Calculations on Pt on Si's site at the Frank partial of interstitial type in Si (Fd-3m) (Burgers vector 1/3⟨111⟩, line along ⟨110⟩, fault plane (111), core structure: 5/7 ring, with every atom fourfold, one defect per 15.4 Å of line) with DFT-r2SCAN (remark: this method missed its lab check) yield a binding energy to the dislocation (positive = attractive) at a Fermi level 0.16 eV above the VBM of 1.34 eV and a binding energy to the dislocation (positive = attractive) at a Fermi level 0.42 eV above the VBM of 1.42 eV.

Calculations on P_Si at the Si core of the basal-plane 30° Shockley partial dislocation in SiC (P6_3mc, #186) (4H polytype, Burgers vector 1/3⟨1-100⟩, line along ⟨11-20⟩, glide plane (0001), core structure: glide set, with its core atoms paired along the line, one defect per 12.3 Å of line) with dielectric-dependent r2SCAN hybrid on r2SCAN geometries (remark: the same calculation in r2SCAN missed its lab check in Si) yield a dislocation binding energy of the defect with charge +1, positive if attractive of 0.78 eV.